First-principles data

NbNa₂F₆ [No. 136] by DFT-r2SCAN → energy above hull 8 meV/atom, cohesive energy 4.75 eV/atom, density 3.27 g/cm³